Simulation summary

HSE06 run on wurtzite ZnO, (Cu_Zn + Li_Zn) complex, charge -1, spin 1/2, about Cs symmetry, nucleus: Zn with 4 O at 1.95 to 1.98 Å, 3.25 Å from the atom with the most spin (remark: the isotropic part lacks core polarization) finished: ⁶⁷Zn isotropic hyperfine interaction A_iso = 1.42 MHz, b(⁶⁷Zn) (hyperfine convention A∥ = a + 2b) = 0.33 MHz